Computed values

bare Rh(111), surface Rh atom (bonded to H and 9 Rh, and to Al of the adsorbate; 0.1 Å above the adsorbate-free surface's top heavy atom; one of 3 alike) beside intact adsorbed AlH3(NMe3), coverage 1.01 per nm² / r2SCAN on r2SCAN+rVV10 geometries (remark: partly dissociated, with a bond stretched by over 18%) / Bader effective charge of rhodium in the ground state: -0.32 e / atoms-in-molecules (AIM) charge on Rh with the core vacancy present and its charge counted: -0.37 e
Si$_3$H$_8$* → SiH$_3$SiH$_2$SiH$_2$* + H* on the Si-terminated tetragonal MoSi$_2$(112) surface with 1.8 C$_6$H$_6$/nm² preadsorbed, periodic surface cell of 1.65 square nanometres / r2SCAN+rVV10//rev-vdW-DF2 (remark: the same calculation in rev-vdW-DF2 missed its lab check on clean surfaces' barriers; an adsorbed state may be short-lived) / reverse E$_a$ relative to isolated adsorbed products: 1.49 eV